Computed values

Calculations on a Sc dopant on a Cd site in stannite-type CdCu$_{2}$SiTe$_{4}$ (1 in 4) with MS0 yield a net spin moment of the cell of 0.926 μB and a largest spin moment on one atom of 0.478 μB.